Ti2Sn2PtS10 (P-3m1) / TM (remark: doubtful: it includes the strain energy of another functional's geometry) / ΔEf: -0.9 eV per atom
tetragonal InBN2 (P-4m2, no. 115), +1.5% biaxial strain in the (110) plane / HSE06 / calculated smallest valence-to-conduction band gap at the same k-point: 1.782 eV
orthorhombic LaIBr2 (Cmc21, no. 36), +1% uniaxial strain along [100] / CHGNet 0.3.0+D3(BJ) (machine-learned potential) (remark: doubtful: it relaxed to a cell whose proportions differ from the given one's by over 8%) / lowest zone-center optical phonon frequency (negative if imaginary): 32.20 1/cm
Pd3Cu (Pm-3m) / MACE-MPA-0 (machine-learned potential) / ΔEf: -0.1 eV per atom
trigonal AuAg2Pd9 (P-3m1, no. 164) / r2SCAN+SOC / density of states N(E) averaged over approximately EF ± 0.4 eV: 1.017 states/eV per atom / energy relative to the composition-weighted average of Pd3Ag and Pd3Au in their Pm-3m forms: -3.038 meV per atom
orthorhombic RhZnScO4 (Imma, no. 74), -0.75% biaxial strain in the (100) plane / PBEsol / average volume per atom: 11 A^3/atom
rhombohedral ordered Mg0.8Zn0.2Se (R3m, no. 160), +3% uniaxial strain along [1-100], other dimensions held / HISS / calculated smallest valence-to-conduction band gap at the same k-point: 3.215 eV
orthorhombic ordered PtSi0.5Ge0.5 (Pmc21, no. 26) / PET-OMAD-S (machine-learned potential) / incompressibility: 173 GPa
hexagonal Ir6WZr (P-6m2, no. 187) / PBEsol (remark: without LO-TO splitting) / highest Γ-point phonon frequency: 246 1/cm
monoclinic CrK2OCl5 (Cm, no. 8) / vdW-DF-cx (remark: doubtful: it includes the strain energy of another functional's geometry) / ΔEf: -1.7 eV per atom
rhombohedral InLuSe2 (R3m, no. 160), +1% biaxial strain in the (0001) plane / PBEsol / average volume per atom: 27 A^3/atom
orthorhombic AlKSeTe (I212121, no. 24), +2.4% uniaxial strain along [010] / PBEsol / average volume per atom: 32 A^3/atom
rhombohedral InLuKCsCl6 (R3, no. 146), on the lattice of CsKScInCl6 / PBEsol / lowest zone-center optical phonon frequency (negative if imaginary): 35.25 1/cm / ε∞ (isotropic average): 3.289 / orientationally averaged refractive index in the long-wavelength limit: 1.813 / ne − no: -0.034
trigonal Pb3Ge2Si (P3m1, no. 156) / PBEsol (remark: without LO-TO splitting) / highest Γ-point phonon frequency: 285 1/cm
SrRuHgH6 (R3m) / OFR2 / hole conductivity effective mass (directional harmonic mean): 3.850 m₀
Mg2AuNi (P4/mmm) / LDA / density of states N(E) averaged over approximately EF ± 0.2 eV: 0.437 states/eV per atom / ⟨vF⟩: 7.252 10⁵ m/s